Simulation summary

## R3m phase of InGaZnO₄ with scandium impurities occupying 6.25% of the zinc lattice sites (7.7×10²⁰ per cm³), crystalline, Ga and Zn in distinct layers, ordered neutral dopants, lattice constants fixed at pristine r2SCAN values, SOC neglected
DFT (r2SCAN) results
remark: not checked against measurements
shift of the valence band edge on doping (aligned at the host's cores): -0.072 eV
spectral weight kept by the valence band edge: 86 %
share of the valence band edge on Sc: 0.3 %
shift of the conduction band edge on doping (aligned at the host's cores): 0.006 eV
spectral weight kept by the conduction band edge: 99 %
share of the conduction band edge on Sc: 0.4 %

## InGaZnO₄:Mn (R3m, 11.1% substitution on the In site, [Mn] = 1.4×10²¹ cm⁻³), crystalline, Ga and Zn in distinct layers, ordered neutral dopants, lattice constants fixed at pristine r2SCAN values, SOC neglected
TASK on r2SCAN geometries results
remark: not checked against measurements
shift of the valence band edge on doping (aligned at the host's cores): -0.002 eV
spectral weight kept by the valence band edge: 97 %
share of the valence band edge on Mn: 0.2 %
spin splitting of the valence band edge (minority minus majority): -0.001 eV
shift of the conduction band edge on doping (aligned at the host's cores): 0.091 eV
spectral weight kept by the conduction band edge: 98 %

## InGaZnO₄:V (R3m, 11.1% substitution on the In site, [V] = 1.4×10²¹ cm⁻³), layered Ga/Zn ordering, periodically repeated neutral impurities of Cs symmetry, r2SCAN lattice of the pure host crystal, spin-orbit coupling not included
HSE06 on r2SCAN geometries results
remark: not checked against measurements; another form is close in energy, and other methods may prefer it; the relaxation didn't fully converge
shift of the valence band edge on doping (aligned at the host's cores): 0.005 eV
spectral weight kept by the valence band edge: 98 %
share of the valence band edge on V: 0.2 %
spin splitting of the valence band edge (minority minus majority): 0.003 eV
shift of the conduction band edge on doping (aligned at the host's cores): 0.106 eV
spectral weight kept by the conduction band edge: 99 %

## oxygen-doped SiGe (F-43m) with a dopant concentration of 7.3×10²⁰ atoms/cm³ (3.12% of the germanium replaced), ordered alloy, periodic array of neutral dopants, at the undoped r2SCAN lattice, site symmetry mm2, no spin-orbit coupling
LAK on r2SCAN geometries results
remark: not checked against measurements
shift of the valence band edge on doping (aligned at the host's cores): -0.096 eV
spectral weight kept by the valence band edge: 79 %
share of the valence band edge on O: 1.0 %
shift of the conduction band edge on doping (aligned at the host's cores): -0.041 eV
spectral weight kept by the conduction band edge: 69 %
share of the conduction band edge on O: 2.9 %

## P63mc phase of ZnO incorporating 1.2×10²¹ P atoms per cm³ in place of 2.78% of its Zn atoms, periodic array of neutral dopants, undoped r2SCAN lattice, site symmetry m, no SOC
LAK on r2SCAN geometries results
remark: not checked against measurements; another form is close in energy, and other methods may prefer it
shift of the valence band edge on doping (aligned at the host's cores): 0.007 eV
spectral weight kept by the valence band edge: 69 %
share of the valence band edge on P: 0.0 %
shift of the conduction band edge on doping (aligned at the host's cores): 0.254 eV
spectral weight kept by the conduction band edge: 76 %
share of the conduction band edge on P: 8.6 %

## 2H-WSe2 (P63/mmc) with P on 1% of the Se sites (3.2×10²⁰ cm⁻³), bulk layered crystal, periodic array of neutral dopants, at the undoped r2SCAN+rVV10 lattice, no spin-orbit coupling
TASK on r2SCAN+rVV10 geometries results
remark: not checked against measurements
shift of the valence band edge on doping (aligned at the host's cores): 0.072 eV
spectral weight kept by the valence band edge: 92 %
share of the valence band edge on P: 3.4 %
shift of the conduction band edge on doping (aligned at the host's cores): 0.016 eV
spectral weight kept by the conduction band edge: 99 %
share of the conduction band edge on P: 0.1 %

## hexagonal SiC (4H, P6₃mc) containing 3.8×10²⁰ Te atoms/cm³ in place of 0.781% of the C atoms, neutral charge state, periodic dopant images, hexagonal site coordinated by 4 Si, cell held at the pristine r2SCAN lattice, point symmetry m (Cs), SOC neglected
TASK on r2SCAN geometries results
remark: not checked against measurements; another form is close in energy, and other methods may prefer it
shift of the valence band edge on doping (aligned at the host's cores): -0.034 eV
spectral weight kept by the valence band edge: 82 %
share of the valence band edge on Te: 4.4 %
shift of the conduction band edge on doping (aligned at the host's cores): -0.021 eV
spectral weight kept by the conduction band edge: 83 %
share of the conduction band edge on Te: 1.4 %

## 2H-MoSe2 (P63/mmc) with Cl on 2.08% of the Se sites (6.7×10²⁰ cm⁻³), bulk layered crystal, periodic array of neutral dopants, at the undoped r2SCAN+rVV10 lattice, site symmetry 3m, no spin-orbit coupling
LAK on r2SCAN+rVV10 geometries results
remark: not checked against measurements; another form is close in energy, and other methods may prefer it; its carriers are neither clearly free nor bound
shift of the valence band edge on doping (aligned at the host's cores): -0.023 eV
spectral weight kept by the valence band edge: 99 %
share of the valence band edge on Cl: 0.2 %
spin splitting of the valence band edge (minority minus majority): 0.040 eV

## InSb (F-43m) with Te on 1.56% of the Sb sites (2.3×10²⁰ cm⁻³), periodic array of neutral dopants, at the undoped r2SCAN+rVV10 lattice, no spin-orbit coupling
DFT (r2SCAN) results
remark: not checked against measurements
shift of the valence band edge on doping (aligned at the host's cores): -0.028 eV
spectral weight kept by the valence band edge: 99 %
share of the valence band edge on Te: 0.6 %
shift of the conduction band edge on doping (aligned at the host's cores): -0.036 eV
spectral weight kept by the conduction band edge: 99 %
share of the conduction band edge on Te: 0.7 %

## BAs (F-43m) with 3.12% of the As atoms replaced by Se (1.1×10²¹ cm⁻³), periodically repeated neutral dopants, lattice constants fixed at the undoped r2SCAN values, no SOC
LAK on r2SCAN geometries results
remark: not checked against measurements
shift of the valence band edge on doping (aligned at the host's cores): -0.076 eV
spectral weight kept by the valence band edge: 99 %
share of the valence band edge on Se: 1.3 %
shift of the conduction band edge on doping (aligned at the host's cores): -0.104 eV
spectral weight kept by the conduction band edge: 97 %
share of the conduction band edge on Se: 5.3 %

## InAs (F-43m) with N on 3.12% of the As sites (5.6×10²⁰ cm⁻³), periodic array of neutral dopants, at the undoped r2SCAN+rVV10 lattice, no spin-orbit coupling
HSE06 on r2SCAN geometries results
remark: not checked against measurements
shift of the valence band edge on doping (aligned at the host's cores): -0.029 eV
spectral weight kept by the valence band edge: 96 %
share of the valence band edge on N: 1.3 %
shift of the conduction band edge on doping (aligned at the host's cores): -0.304 eV
spectral weight kept by the conduction band edge: 86 %
share of the conduction band edge on N: 2.8 %

## P-4m2 phase of Si₃Ge with antimony substituted for 1.56% of its germanium atoms (1.9×10²⁰ dopants per cm³), ordered alloy, periodically repeated neutral dopants, lattice constants fixed at the undoped r2SCAN values, no SOC
LAK on r2SCAN geometries results
remark: not checked against measurements
shift of the valence band edge on doping (aligned at the host's cores): -0.009 eV
spectral weight kept by the valence band edge: 99 %
share of the valence band edge on Sb: 0.5 %
shift of the conduction band edge on doping (aligned at the host's cores): -0.040 eV
spectral weight kept by the conduction band edge: 98 %
share of the conduction band edge on Sb: 2.3 %

## BP (F-43m) with S on 1.56% of the P sites (6.7×10²⁰ cm⁻³), periodic array of neutral dopants, at the undoped r2SCAN lattice, no spin-orbit coupling
TASK on r2SCAN geometries results
remark: not checked against measurements
shift of the valence band edge on doping (aligned at the host's cores): -0.042 eV
spectral weight kept by the valence band edge: 99 %
share of the valence band edge on S: 0.5 %
shift of the conduction band edge on doping (aligned at the host's cores): -0.062 eV
spectral weight kept by the conduction band edge: 98 %
share of the conduction band edge on S: 2.6 %

## iodine-doped ZnTe (F-43m) with a dopant concentration of 2.8×10²⁰ atoms/cm³ (1.56% of the tellurium replaced), periodically arranged neutral impurities, cell dimensions from r2SCAN+rVV10 for the undoped crystal, no spin-orbit interaction
LAK on r2SCAN geometries results
remark: not checked against measurements
shift of the valence band edge on doping (aligned at the host's cores): -0.025 eV
spectral weight kept by the valence band edge: 98 %
share of the valence band edge on I: 0.3 %
shift of the conduction band edge on doping (aligned at the host's cores): -0.045 eV
spectral weight kept by the conduction band edge: 96 %
share of the conduction band edge on I: 1.3 %

## Br_S-doped cubic ZnS (F-43m) at 1.56% S-site occupancy (4.0×10^20 cm^-3), periodically repeated neutral dopants, lattice constants fixed at the undoped r2SCAN values, no SOC
DFT (r2SCAN) results
remark: not checked against measurements
shift of the valence band edge on doping (aligned at the host's cores): -0.020 eV
spectral weight kept by the valence band edge: 97 %
share of the valence band edge on Br: 0.3 %
shift of the conduction band edge on doping (aligned at the host's cores): -0.038 eV
spectral weight kept by the conduction band edge: 99 %
share of the conduction band edge on Br: 0.7 %

## InGaZnO4 (R3m) with Pb on 11.1% of the Zn sites (1.4×10²¹ cm⁻³), crystal with Ga and Zn in separate layers, periodic array of neutral dopants, at the undoped r2SCAN lattice, no spin-orbit coupling
LAK on r2SCAN geometries results
remark: not checked against measurements
shift of the valence band edge on doping (aligned at the host's cores): -0.085 eV
spectral weight kept by the valence band edge: 88 %
share of the valence band edge on Pb: 0.4 %